(110)-oriented Hf₄MnRh₃ surface in #123, 6.8-Å-thick slab
functional: HISS
remark: doubtful: it includes the strain energy of another functional's geometry
surface energy: 1.5 J/m²

Mg2IrZn2 in C2/c
functional: PET-OMAD-S (machine-learned potential)
bulk modulus: 91 GPa

CdHg2Se3 in Cc, (010) surface, 19.5 Å film
functional: HISS
remark: doubtful: it includes the strain energy of another functional's geometry
surface energy: 0.3 J/m²

orthorhombic ruthenium diboride, Mg_Ru, substitution level 1/8
functional: BLYP
remark: doubtful: it includes the strain energy of another functional's geometry
substitution energy: 1.7 eV